Computed values

formula  case  functional  remark  Arrhenius activation energy of the reaction from the adsorbed state (250 °C) [eV]  log10 of the rate constant of the reaction from the adsorbed state in s⁻¹ (250 °C)  log10 of the reaction probability per collision (250 °C)
clean (100) surface of TiN  reaction [CH3O3S]* + Ru(EtCp)2 → EtCp* + [CH3O3S]Ru(EtCp)* (Ru(EtCp)2 = bis(ethylcyclopentadienyl)ruthenium) at a full inhibitor layer of methanesulfonic acid (bound by MeSO3H → CH3SO3* + ½ H2; 5.6 per nm²), less one molecule per cell,, in-plane cell area 1.78 nm², pressure of the gas 10 Pa  transition-state theory on optB88-vdW//r²SCAN+rVV10  not checked against measurements; a lower path may exist; from a constrained structure, not a true saddle; with estimated vibrations  7.22  -56.1  -65.2